{"compound": "beta-As2Te3", "method": "r²SCAN+D4", "heat of formation [eV atom⁻¹]": 0.02, "measured": "As2Te3 (C2/m): formation enthalpy = -9 kcal/mol (298 K)"}
{"compound": "BiInTeO6", "space_group": "P-31c, no. 163", "method": "HSE06", "calculated smallest direct gap [eV]": 3.68}
{"compound": "NiAl2", "space_group": "Fm-3m, no. 225", "method": "r2SCAN", "heat of formation [eV atom⁻¹]": -0.45}
{"compound": "Mg7Ga16SnTe16Se16", "space_group": "C2, no. 5", "method": "HSEsol", "average volume per atom [Å^3/atom]": 28.4}